Computed values

| Formula | Space group | System | Method | Mean nearest-neighbour (NN) separation for chlorine [Å] | Mean nearest-neighbour (NN) separation for bromine [Å] |
|---|---|---|---|---|---|
| PNBrCl | Cm | 2/2 superlattice | HSE06+D3 | 1.997 | 2.180 |